single adatom of Cu on Mo(110) with one quarter of its top-layer sites taken by Co
functional: transition-state theory on r²SCAN+rVV10 with PBEsol's prefactor
remark: not checked against measurements; the added element's arrangement is assumed
rate per path of hopping in the easiest direction (25 °C): 60000 s⁻¹
rate per path of hopping in the easiest direction (100 °C): 2.1e+06 s⁻¹
rate per path of hopping in the easiest direction (250 °C): 1.2e+08 s⁻¹
rate per path of hopping in the easiest direction (400 °C): 1.1e+09 s⁻¹

isolated Cu adatom on Cu(111) with 0.25 ML of Ag substituted into the surface layer
functional: transition-state theory on r²SCAN+rVV10
remark: not checked against measurements; the added element's arrangement is assumed
rate per path of hopping in the easiest direction (25 °C): 27000 s⁻¹
rate per path of hopping in the easiest direction (100 °C): 1.2e+06 s⁻¹
rate per path of hopping in the easiest direction (250 °C): 8.4e+07 s⁻¹
rate per path of hopping in the easiest direction (400 °C): 9e+08 s⁻¹

adsorbed Mo monomer on a pseudomorphic Ag double layer on Ru(0001)
functional: transition-state theory on PBEsol
remark: not checked against measurements; the adatom is metastable, as it's lower once it enters or rearranges the surface; the added element's arrangement is assumed; the prefactor is assumed, and may be tenfold off; only a scale, as the barrier is under 3 kT
rate per path of hopping in the easiest direction (25 °C): 1.6e+12 s⁻¹
rate per path of hopping in the easiest direction (100 °C): 2.6e+12 s⁻¹
rate per path of hopping in the easiest direction (250 °C): 5e+12 s⁻¹
rate per path of hopping in the easiest direction (400 °C): 7.7e+12 s⁻¹

a single Mo adatom on Ta(110) with Ni in a quarter of its top layer
functional: transition-state theory on RPBE with PBEsol's prefactor
remark: not checked against measurements; the added element's arrangement is assumed
rate per path of hopping in the easiest direction (25 °C): 3e-12 s⁻¹
rate per path of hopping in the easiest direction (100 °C): 2.1e-07 s⁻¹
rate per path of hopping in the easiest direction (250 °C): 0.073 s⁻¹
rate per path of hopping in the easiest direction (400 °C): 86 s⁻¹

isolated W adatom on W(110) with 0.25 ML of Ta substituted into the surface layer
functional: transition-state theory on r²SCAN+rVV10
remark: not checked against measurements; the added element's arrangement is assumed
rate per path of hopping in the easiest direction (25 °C): 1.3e-15 s⁻¹
rate per path of hopping in the easiest direction (100 °C): 3.9e-10 s⁻¹
rate per path of hopping in the easiest direction (250 °C): 0.00067 s⁻¹
rate per path of hopping in the easiest direction (400 °C): 1.9 s⁻¹

single iridium atom on the (111) face of rhodium
functional: transition-state theory on r²SCAN+rVV10 with PBEsol's prefactor
remark: this method missed its lab check on barriers; functionals disagree on its spin; the slab's magnetism may be an artefact
rate per path of hopping in the easiest direction (25 °C): 9.8e+08 s⁻¹
rate per path of hopping in the easiest direction (100 °C): 4.6e+09 s⁻¹
rate per path of hopping in the easiest direction (250 °C): 2.6e+10 s⁻¹
rate per path of hopping in the easiest direction (400 °C): 7e+10 s⁻¹

single silicon adatom on the clean (001) face of tetragonal W2N isostructural with β-Mo2N
functional: transition-state theory on rev-vdW-DF2
remark: the same calculation in r2SCAN+rVV10 missed its lab check on barriers; the surface is metastable, as it has a lower form
rate per path of hopping in the easiest direction (25 °C): 1.9e-14 s⁻¹
rate per path of hopping in the easiest direction (100 °C): 4e-09 s⁻¹
rate per path of hopping in the easiest direction (250 °C): 0.0049 s⁻¹
rate per path of hopping in the easiest direction (400 °C): 11 s⁻¹

single hydrogen atom on the (111) face of iridium
functional: transition-state theory on RPBE with r²SCAN+rVV10's prefactor
remark: the same calculation in r2SCAN+rVV10 missed its lab check on barriers; only a scale, as the barrier is under 3 kT
rate per path of hopping in the easiest direction (400 °C): 2e+12 s⁻¹